Task: estimate the DFT-PBE result for HfZrN2 [P-6m2].
Answer: cell length a 3.171 Å, lattice parameter c 5.470 Å, crystallographic density Dx 10.38 g/cc, average nearest-neighbour interatomic distance 2.279 Å, shortest N nearest-neighbour distance 2.272 Å and maximum distance from N to its first-shell neighbors 2.298 Å

Q: What does rev-vdW-DF2 give for CrPtS4 [P2/m]?
A: The cell length a is 5.005 Å, the b lattice parameter is 3.497 Å, the lattice parameter c is 5.993 Å, the crystallographic density Dx is 5.943 g/cc, the average nearest-neighbour interatomic distance is 2.369 Å and the lattice parameter β (conventional cell) is 90.42 degrees.